CaPd2O2(SeO4) in Pnma | r2SCAN | volume: 14.4 Å³ per atom
BaMg2O3 in Immm | r2SCAN | shear modulus: 68 GPa | Young's modulus: 171 GPa
hexagonal Cd2 La2 Mn1 P4 in P6_3/mmc | r2SCAN | formation energy: -0.96 eV per atom
monoclinic Ba1 Mn1 O5 Ta1 in C2/m | r2SCAN+U | density: 7.31 g/cm³ | energy above competing phases: 46 meV/atom